Simulation summary

Within r2SCAN, polar Pca2₁ Hf$_{0.5}$Zr$_{0.5}$O$_2$ containing Gd on 6.25% of cation sites together with compensating O-site vacancies on 1.56% of O sites ((111) layer under equibiaxial strain of -3%, one Hf$_{15}$Zr$_{15}$Gd$_2$O$_{63}$ special quasi-random cell, domain-wall-free switching with interchange of spacer and polar sublayers) (remark: the same calculation in r2SCAN+rVV10 missed its lab check; real films switch at far lower fields) is found to have a forward intrinsic coercive field (maximum-slope estimate from the switching path) of 8.7 MV/cm and an intrinsic coercive field for backward switching, from the steepest slope of the energy path of 4.5 MV/cm.
Within r2SCAN, polar Pca2₁ Hf$_{0.5}$Zr$_{0.5}$O$_2$ containing Ca on 3.12% of cation sites together with compensating O-site vacancies on 1.56% of O sites (biaxially strained (-3%) (001) film, single Zr$_{16}$Hf$_{15}$CaO$_{63}$ SQS, coherent polarization reversal through the tetragonal structure) (remark: the same calculation in r2SCAN+rVV10 missed its lab check; real films switch at far lower fields) is found to have a forward intrinsic coercive field (maximum-slope estimate from the switching path) of 11.0 MV/cm and an intrinsic coercive field for backward switching, from the steepest slope of the energy path of 8.6 MV/cm.
wurtzite-structure GaN containing 16.7 at.% magnesium and 16.7 at.% silicon relative to total cations (unstressed, one Ga$_{32}$Mg$_8$Si$_8$N$_{48}$ SQS, uniform polarity inversion across the flat-layer hexagonal state) was studied in r2SCAN+rVV10 (remark: this method missed its lab check; real films switch at far lower fields), where its forward intrinsic coercive field (maximum-slope estimate from the switching path) equals 42.4 MV/cm and its intrinsic coercive field for backward switching, from the steepest slope of the energy path equals 43.7 MV/cm.
Within PBEsol, polar Pca2₁ Hf$_{0.5}$Zr$_{0.5}$O$_2$ containing B on 6.25% of cation sites together with compensating O-site vacancies on 1.56% of O sites (unstressed, one Hf$_{15}$Zr$_{15}$B$_2$O$_{63}$ SQS, uniform polarization inversion, polar → tetragonal → reversed polar) (remark: the same calculation in r2SCAN+rVV10 missed its lab check; the tetragonal structure is distorted; real films switch at far lower fields) is found to have a forward intrinsic coercive field (maximum-slope estimate from the switching path) of 52.2 MV/cm and an intrinsic coercive field for backward switching, from the steepest slope of the energy path of 23.5 MV/cm.
polar orthorhombic (Pca21) HfO2 with uncompensated vacancies on 1.56% of the O sites ((001) film at +2% biaxial strain, Hf32O63 cell, uniform polarization reversal with the polar and spacer layers swapping roles) was studied in r2SCAN (remark: the same calculation in r2SCAN+rVV10 missed its lab check; real films switch at far lower fields), where its forward intrinsic coercive field (maximum-slope estimate from the switching path) equals 35.7 MV/cm and its intrinsic coercive field for backward switching, from the steepest slope of the energy path equals 28.7 MV/cm.
Y,Ga-codoped polar orthorhombic (Pca2_1) Hf$_{0.5}$Zr$_{0.5}$O$_2$ with Y on 3.12% and Ga on 3.12% of the cation sites and compensating vacancies on 1.56% of the O sites (cell relaxed to zero stress, single Hf$_{15}$Zr$_{15}$YGaO$_{63}$ SQS, all units switched together through Pbcm, oxygen penetrating the cation planes) was studied in r2SCAN (remark: the same calculation in r2SCAN+rVV10 missed its lab check; real films switch at far lower fields), where its forward intrinsic coercive field (maximum-slope estimate from the switching path) equals 15.7 MV/cm and its intrinsic coercive field for backward switching, from the steepest slope of the energy path equals 15.5 MV/cm.
In-doped wurtzite GaN with In on 50% of cation sites (unstressed, one Ga$_{24}$In$_{24}$N$_{48}$ SQS, uniform polarity inversion across the flat-layer hexagonal state) was studied in LDA (remark: the same calculation in r2SCAN+rVV10 missed its lab check; real films switch at far lower fields), where its forward intrinsic coercive field (maximum-slope estimate from the switching path) equals 34.5 MV/cm and its intrinsic coercive field for backward switching, from the steepest slope of the energy path equals 34.3 MV/cm.
Within r2SCAN, Pca2₁ HfO$_2$ with 12.5% Al on cation sites and compensating vacancies on 3.12% of O sites, dopants filling adjacent cation planes perpendicular to the b axis in turn (Pbcm-mediated uniform switching, O displaced through the metal planes, Hf$_{28}$Al$_4$O$_{62}$ supercell, no external stress) (remark: the same calculation in r2SCAN+rVV10 missed its lab check; includes an atom's hop to another site; real films switch at far lower fields) is found to have a forward intrinsic coercive field (maximum-slope estimate from the switching path) of 19.0 MV/cm and an intrinsic coercive field for backward switching, from the steepest slope of the energy path of 28.3 MV/cm.
B-doped wurtzite Al$_{0.75}$Sc$_{0.25}$N with B on 8.33% of cation sites ((0001) thin film, in-plane biaxial strain -3%, one Al$_{32}$Sc$_{12}$B$_4$N$_{48}$ quasirandom supercell, homogeneous ferroelectric switching along the path through the planar h-BN-like configuration) was studied in r2SCAN (remark: the same calculation in r2SCAN+rVV10 missed its lab check; real films switch at far lower fields), where its forward intrinsic coercive field (maximum-slope estimate from the switching path) equals 32.2 MV/cm and its intrinsic coercive field for backward switching, from the steepest slope of the energy path equals 32.8 MV/cm.
Within LDA, B-doped wurtzite GaN with B on 16.7% of cation sites (unstressed, one Ga$_{40}$B$_8$N$_{48}$ SQS, uniform polarity inversion across the flat-layer hexagonal state) (remark: the same calculation in r2SCAN+rVV10 missed its lab check; real films switch at far lower fields) is found to have a forward intrinsic coercive field (maximum-slope estimate from the switching path) of 39.1 MV/cm and an intrinsic coercive field for backward switching, from the steepest slope of the energy path of 38.1 MV/cm.
Pca2₁ Hf$_{0.5}$Zr$_{0.5}$O$_2$ with 3.12% Ge on the cation sites (at zero stress, one Zr$_{16}$Hf$_{15}$GeO$_{64}$ SQS realization, spatially uniform switching, roles of polar and spacer layers exchanged) was studied in r2SCAN (remark: the same calculation in r2SCAN+rVV10 missed its lab check; another path to the same state is lower; real films switch at far lower fields), where its forward intrinsic coercive field (maximum-slope estimate from the switching path) equals 11.4 MV/cm and its intrinsic coercive field for backward switching, from the steepest slope of the energy path equals 11.3 MV/cm.
La,Ge-codoped polar orthorhombic (Pca2_1) Hf$_{0.5}$Zr$_{0.5}$O$_2$ with La on 6.25% and Ge on 3.12% of the cation sites and compensating vacancies on 1.56% of the O sites (unstressed, one Zr$_{15}$Hf$_{14}$La$_2$GeO$_{63}$ SQS, uniform polarization inversion, polar → tetragonal → reversed polar) was studied in r2SCAN (remark: the same calculation in r2SCAN+rVV10 missed its lab check; includes an atom's hop to another site; real films switch at far lower fields), where its forward intrinsic coercive field (maximum-slope estimate from the switching path) equals 21.5 MV/cm and its intrinsic coercive field for backward switching, from the steepest slope of the energy path equals 6.4 MV/cm.
Within r2SCAN+rVV10, Pca2₁ ZrO$_2$ with In on 3.12% and Nb on 3.12% of the cation sites (at zero stress, one Zr$_{30}$InNbO$_{64}$ SQS realization, spatially uniform switching, roles of polar and spacer layers exchanged) (remark: this method missed its lab check; another path to the same state is lower; real films switch at far lower fields) is found to have a forward intrinsic coercive field (maximum-slope estimate from the switching path) of 15.0 MV/cm and an intrinsic coercive field for backward switching, from the steepest slope of the energy path of 14.8 MV/cm.
Within PBEsol, wurtzite AlN with Sc on 33.3% of the cation sites ((0001) film at -2% biaxial strain, one quasi-random Al32Sc16N48 cell, uniform polarization reversal through the layered hexagonal structure) (remark: the same calculation in r2SCAN+rVV10 missed its lab check; real films switch at far lower fields) is found to have a forward intrinsic coercive field (maximum-slope estimate from the switching path) of 28.1 MV/cm and an intrinsic coercive field for backward switching, from the steepest slope of the energy path of 28.2 MV/cm.
Within r2SCAN+rVV10, wurtzite-type GaN with scandium on 41.7% of the cation sites, segregated to every second (0001) plane (mechanically free, Ga$_{28}$Sc$_{20}$N$_{48}$ cell, homogeneous polarity inversion along the layered hexagonal pathway) (remark: this method missed its lab check; real films switch at far lower fields) is found to have a forward intrinsic coercive field (maximum-slope estimate from the switching path) of 18.3 MV/cm and an intrinsic coercive field for backward switching, from the steepest slope of the energy path of 18.3 MV/cm.
Within r2SCAN+rVV10, B-doped wurtzite Ga$_{0.75}$Sc$_{0.25}$N with B on 16.7% of cation sites (unstressed, one Ga$_{28}$Sc$_{12}$B$_8$N$_{48}$ SQS, uniform polarity inversion across the flat-layer hexagonal state) (remark: this method missed its lab check; real films switch at far lower fields) is found to have a forward intrinsic coercive field (maximum-slope estimate from the switching path) of 25.9 MV/cm and an intrinsic coercive field for backward switching, from the steepest slope of the energy path of 25.3 MV/cm.
Y,Ge-codoped polar orthorhombic (Pca2_1) ZrO$_2$ with Y on 6.25% and Ge on 3.12% of the cation sites and compensating vacancies on 1.56% of the O sites (at zero stress, one Zr$_{29}$Y$_2$GeO$_{63}$ SQS realization, spatially uniform switching, roles of polar and spacer layers exchanged) was studied in LDA (remark: the same calculation in r2SCAN+rVV10 missed its lab check; real films switch at far lower fields), where its forward intrinsic coercive field (maximum-slope estimate from the switching path) equals 12.3 MV/cm and its intrinsic coercive field for backward switching, from the steepest slope of the energy path equals 8.8 MV/cm.
La-doped wurtzite Al$_{0.67}$Sc$_{0.33}$N with La on 8.33% of cation sites ((0001) thin film, in-plane biaxial strain -2%, one Al$_{28}$Sc$_{16}$La$_4$N$_{48}$ quasirandom supercell, homogeneous ferroelectric switching along the path through the planar h-BN-like configuration) was studied in r2SCAN (remark: the same calculation in r2SCAN+rVV10 missed its lab check; real films switch at far lower fields), where its forward intrinsic coercive field (maximum-slope estimate from the switching path) equals 37.9 MV/cm and its intrinsic coercive field for backward switching, from the steepest slope of the energy path equals 35.3 MV/cm.
Within r2SCAN+rVV10, polar Pca2₁ ZrO$_2$ containing Gd on 6.25% of cation sites together with compensating O-site vacancies on 1.56% of O sites ((111) film, +1% biaxial strain, Zr$_{30}$Gd$_2$O$_{63}$ SQS cell, homogeneous polarization switching via Pbcm with O crossing the cation planes) (remark: this method missed its lab check; real films switch at far lower fields) is found to have a forward intrinsic coercive field (maximum-slope estimate from the switching path) of 15.6 MV/cm and an intrinsic coercive field for backward switching, from the steepest slope of the energy path of 14.7 MV/cm.
Within r2SCAN, Pca2₁ ZrO$_2$ with La on 3.12% and Ta on 3.12% of the cation sites (at zero stress, one Zr$_{30}$LaTaO$_{64}$ SQS realization, spatially uniform switching, roles of polar and spacer layers exchanged) (remark: the same calculation in r2SCAN+rVV10 missed its lab check; the saddle didn't fully converge; another path to the same state is lower; real films switch at far lower fields) is found to have a forward intrinsic coercive field (maximum-slope estimate from the switching path) of 10.8 MV/cm and an intrinsic coercive field for backward switching, from the steepest slope of the energy path of 11.1 MV/cm.
Within r2SCAN+rVV10, polar Pca2₁ HfO$_2$ with cation-site V and anion-site N fractions of 3.12% and 1.56% respectively (at zero stress, one Hf$_{31}$VO$_{63}$N SQS realization, spatially uniform switching, roles of polar and spacer layers exchanged) (remark: this method missed its lab check; real films switch at far lower fields) is found to have a forward intrinsic coercive field (maximum-slope estimate from the switching path) of 15.0 MV/cm and an intrinsic coercive field for backward switching, from the steepest slope of the energy path of 13.7 MV/cm.
Within r2SCAN+rVV10, wurtzite GaN with Ca on 12.5% of the cation sites and compensating vacancies on 4.17% of the N sites (stress-free, one quasi-random Ga42Ca6N46 cell, uniform polarization reversal through the layered hexagonal structure) (remark: this method missed its lab check; real films switch at far lower fields) is found to have a forward intrinsic coercive field (maximum-slope estimate from the switching path) of 33.0 MV/cm and an intrinsic coercive field for backward switching, from the steepest slope of the energy path of 34.9 MV/cm.
polar orthorhombic (Pca21) Hf0.5Zr0.5O2 with V on 6.25% of the cation sites and N on 3.12% of the anion sites (stress-free, one quasi-random Hf15Zr15V2O62N2 cell, uniform polarization reversal with the polar and spacer layers swapping roles) was studied in r2SCAN+rVV10 (remark: this method missed its lab check; another path to the same state is lower; real films switch at far lower fields), where its forward intrinsic coercive field (maximum-slope estimate from the switching path) equals 11.8 MV/cm and its intrinsic coercive field for backward switching, from the steepest slope of the energy path equals 10.4 MV/cm.
wurtzite-structure AlN with an overall cation-site Sc fraction of 16.7% and the dopants filling adjacent cation layers along c in turn (mechanically free, Al$_{40}$Sc$_8$N$_{48}$ cell, homogeneous polarity inversion along the layered hexagonal pathway) was studied in r2SCAN+rVV10 (remark: this method missed its lab check; real films switch at far lower fields), where its forward intrinsic coercive field (maximum-slope estimate from the switching path) equals 24.1 MV/cm and its intrinsic coercive field for backward switching, from the steepest slope of the energy path equals 24.2 MV/cm.